We ran r2SCAN+rVV10 on a Pbcn ZrO₂ (100) slab in vacuum (6 cation layers) (indexed on a 5.0 × 5.6 × 5.2 Å cell, with 1 × (O replaced by 2 F) on each face per 29 Å² cell) (remark: not checked against measurements; the Pbcn crystal isn't quite a minimum) and found that its cation Bader charge averaged over cation layer 1 on both sides (layer 1 = outermost) is 2.68 e, its cation Bader charge averaged over cation layer 2 on both sides (layer 1 = outermost) is 2.67 e and its cation Bader charge averaged over cation layer 3 on both sides (layer 1 = outermost) is 2.68 e.
We ran r2SCAN+rVV10 on a free-standing (0001) film of 6 cation layers cut from wurtzite (P63mc) GaN (2×2 cell, with 4 × (NH2⁻ added on the positive face and H⁺ added on the negative face) per 35 Å² cell) (remark: not checked against measurements) and found that its average net cation charge from Bader analysis in cation layer 1, counted from the face with positive bound charge is 1.64 e, its average net cation charge from Bader analysis in cation layer 2, counted from the face with positive bound charge is 1.62 e, its average net cation charge from Bader analysis in cation layer 3, counted from the face with positive bound charge is 1.62 e, its average net cation charge from Bader analysis in cation layer 4, counted from the face with positive bound charge is 1.62 e, its average net cation charge from Bader analysis in cation layer 5, counted from the face with positive bound charge is 1.61 e and its average net cation charge from Bader analysis in cation layer 6, counted from the face with positive bound charge is 1.62 e.